When T2-V₅B₂Si ([001] axis strained uniaxially by +2%) is calculated with DFT (r2SCAN), the lattice constant a is 5.736 Å, the lattice constant c is 10.92 Å, the density is 5.627 g/cm³, the mean distance to the nearest neighbour is 2.179 Å, the shortest distance from V to its first shell of neighbours is 2.233 Å and the longest distance from V to its first shell of neighbours is 2.730 Å. In experiments on unstrained V5B2Si (T2, I4/mcm), a = 5.81, c = 10.79 Å (X-ray powder diffraction).
When La2AsN2 (I4/mmm) (at 2 GPa) is calculated with DFT (r2SCAN), the lattice constant a is 3.956 Å, the lattice constant c is 13.51 Å, the density is 5.979 g/cm³, the mean distance to the nearest neighbour is 2.591 Å and the mean distance from the La site to its 4 nearest neighbours is 2.367 Å.